TiGe in P63/mmc by PBE => mean density of states in a window of roughly ±0.2 eV centred on EF 0.293 states/eV per atom, ⟨vF⟩ 3.001 10⁵ m/s
Y2MoN2O2 in P-6m2, at 2.5 GPa by PBE => mean density of states in a window of roughly ±0.2 eV centred on EF 0.236 states/eV per atom, spin polarisation of the electronic states near the Fermi level -47.54 %, highest spin moment of any atom 0.522 Bohr magnetons
B2 TaRu in Pm-3m, No. 221 by PBE => mean density of states in a window of roughly ±0.2 eV centred on EF 1.529 states/eV per atom, ⟨vF⟩ 3.405 10⁵ m/s
B2 CoGa in Pm-3m, No. 221, -1.5% biaxial strain in the (001) plane by r2SCAN => mean density of states in a window of roughly ±0.2 eV centred on EF 0.538 states/eV per atom, ⟨vF⟩ 2.929 10⁵ m/s, strain energy Es 3.582 meV per atom, average in-plane stress (σxx + σyy)/2 (tensile > 0) -2.491 GPa
InMo3 in Fm-3m, No. 225 by PBEsol => mean density of states in a window of roughly ±0.2 eV centred on EF 0.809 states/eV per atom, ⟨vF⟩ 3.830 10⁵ m/s, Voigt–Reuss–Hill shear modulus 40.98 GPa, Young's modulus E in the Hill approximation 115.8 GPa, C11 237.2 GPa, C12 214.0 GPa
ordered Mg0.75Hg0.25 in Pm-3m, No. 221 by r2SCAN => mean density of states in a window of roughly ±0.2 eV centred on EF 0.343 states/eV per atom
Nb2Mo in P-3m1 by optB88-vdW => mean density of states in a window of roughly ±0.2 eV centred on EF 0.794 states/eV per atom
YB2 in P6/mmm, No. 191, on the lattice of MgB2 by TPSS => mean density of states in a window of roughly ±0.2 eV centred on EF 0.410 states/eV per atom, ⟨vF⟩ 5.549 10⁵ m/s
Zr5CN4 in C2/m, No. 12, +2% biaxial strain in the (001) plane by PBE => mean density of states in a window of roughly ±0.2 eV centred on EF 0.309 states/eV per atom, strain energy Es 15.14 meV per atom, average in-plane stress (σxx + σyy)/2 (tensile > 0) 9.321 GPa
ZrTaGe2 in Pmmm, No. 47 by PBE => mean density of states in a window of roughly ±0.2 eV centred on EF 0.517 states/eV per atom, ⟨vF⟩ 5.771 10⁵ m/s
TaVS5 in I4mm, at 1.5 GPa by rev-vdW-DF2 => mean density of states in a window of roughly ±0.2 eV centred on EF 0.565 states/eV per atom
Ag3Sn in P-6m2, No. 187 by PBE (remark: doubtful) => mean density of states in a window of roughly ±0.2 eV centred on EF 0.301 states/eV per atom, ⟨vF⟩ 10.92 10⁵ m/s
La2AlInGeSi in Imm2, No. 44, -0.75% uniaxial strain along [100] by PBEsol => mean density of states in a window of roughly ±0.2 eV centred on EF 0.282 states/eV per atom, strain energy Es 0.401 meV per atom, applied uniaxial stress (σ > 0 for tension) -0.562 GPa
AuCuIn2Sn4 in P-3m1, No. 164, -1.6% biaxial strain in the (10-10) plane by PBEsol => mean density of states in a window of roughly ±0.2 eV centred on EF 0.362 states/eV per atom, strain energy Es 2.540 meV per atom, average in-plane stress (σxx + σyy)/2 (tensile > 0) -1.039 GPa
HfZrN2 in Pmmn, -2% biaxial strain in the (001) plane by SCAN => mean density of states in a window of roughly ±0.2 eV centred on EF 0.231 states/eV per atom
CoPt2NiSi2 in R3m, No. 160, at 5 GPa by r2SCAN => mean density of states in a window of roughly ±0.2 eV centred on EF 0.303 states/eV per atom
ZrTiWSi6 in P2 by LDA => mean density of states in a window of roughly ±0.2 eV centred on EF 0.258 states/eV per atom
NbWS4 in P-6m2, No. 187, +1% biaxial strain in the (0001) plane by LAK => mean density of states in a window of roughly ±0.2 eV centred on EF 0.434 states/eV per atom
CoSe in P6_3/mmc, No. 194, -1.2% uniaxial strain along [0001] by PBEsol => mean density of states in a window of roughly ±0.2 eV centred on EF 0.910 states/eV per atom, strain energy Es 1.205 meV per atom, applied uniaxial stress (σ > 0 for tension) -2.360 GPa
PtNiGe2 in Pmc2_1, No. 26 by r2SCAN => mean density of states in a window of roughly ±0.2 eV centred on EF 0.261 states/eV per atom
LaMn2SbBi in P3m1 by RPBE => mean density of states in a window of roughly ±0.2 eV centred on EF 0.577 states/eV per atom, spin polarisation of the electronic states near the Fermi level 6.64 %, highest spin moment of any atom 3.488 Bohr magnetons
Cr2HfCN2 in I4/mmm, +6.75% shear strain between [110] and [001] by PBE (remark: not the ground state) => mean density of states in a window of roughly ±0.2 eV centred on EF 0.539 states/eV per atom, spin polarisation of the electronic states near the Fermi level 50.60 %, highest spin moment of any atom 2.433 Bohr magnetons, strain energy Es 17.81 meV per atom, shear component of the stress tensor 8.104 GPa
Co4Pd in Immm, No. 71 by PBE => mean density of states in a window of roughly ±0.2 eV centred on EF 1.115 states/eV per atom, spin polarisation of the electronic states near the Fermi level -73.86 %, highest spin moment of any atom 1.780 Bohr magnetons
Pd2Ge in P63/mmc, at 6 GPa by LAK => mean density of states in a window of roughly ±0.2 eV centred on EF 0.422 states/eV per atom